| compound | symmetry | functional | remark | κL anisotropy (max/min) at 300 K from the HSE06 phonon BTE | lowest principal lattice thermal conductivity (LTC) at 300 K from an HSE06 phonon BTE calculation [W m-1 K-1] | HSE06 lattice thermal conductivity κ_lat at 300 K, averaged over x, y and z [W m-1 K-1] |
|---|---|---|---|---|---|---|
| Cs4FeRuO6 | P2/c, No. 13 | Boltzmann equation in the hybrid HSE06 | without scattering by spins | 2.34 | 0.38 | 0.57 |
| FeSn2SbO8 | Immm, No. 71 | Boltzmann equation in the hybrid HSE06 | without scattering by spins | 1.22 | 25.96 | 28.1 |
| CuMgO2 | Cmme, No. 67 | Boltzmann equation in the hybrid HSE06 | without scattering by spins | 1.10 | 16.88 | 17.47 |
| Ni(ClO3)2 (nickel chlorate) | P21/c, No. 14 | Boltzmann equation in the hybrid HSE06 | without scattering by spins | 2.05 | 1.34 | 2 |
| Sr2Mn2OSe2F2 | I4/mmm, No. 139 | Boltzmann equation in the hybrid HSE06 | without scattering by spins | 1.99 | 1.02 | 1.7 |